DFT results

r2SCAN run on Ir3La6Pd (space group No. 38), (100) facet finished: specific surface energy = 0.61 J/m^2
r2SCAN+rVV10 run on BeP2Ti3 (space group No. 62), (001) facet finished: specific surface energy = 2.26 J/m^2